crystal  functional  result
Li/SiGe(110) contact  r²SCAN  γ$_{int}$ -1.24 J/m2
Cu–Mo bimetal interface  r²SCAN  γ$_{int}$ 1.02 J/m2; separation work per unit interface area 3.59 J/m2
Ti$_5$Si$_3$/BeTe(110) contact  r²SCAN  γ$_{int}$ 1.28 J/m2
Pb/Si(111) contact  r²SCAN  γ$_{int}$ 0.622 J/m2
Mo–Pb bimetal interface  r²SCAN  γ$_{int}$ 1.40 J/m2; separation work per unit interface area 1.94 J/m2
YAs on AlSb(110)  r²SCAN  γ$_{int}$ 0.758 J/m2
V$_3$Si/InGaAs$_2$(110) contact  r²SCAN  γ$_{int}$ 0.878 J/m2
Sc/BAs(001) contact  r²SCAN  γ$_{int}$ -2.77 J/m2
NiSi$_2$/Si(001) contact  r²SCAN  γ$_{int}$ 0.497 J/m2
Sb/Ge(001) contact  r²SCAN  γ$_{int}$ 0.453 J/m2
Pd$_2$Si/ZnS(001) contact  r²SCAN  γ$_{int}$ 1.36 J/m2
WC/InAs(110) contact  r²SCAN  γ$_{int}$ 2.29 J/m2